Computed values

* O3 adsorbed on the bare (111) facet of Au, undissociated, 0.86 molecules/nm²: vdW-DF2 (remark: the real surface's reconstruction is left out) shortest adsorbate–surface O–Au distance 2.28 Å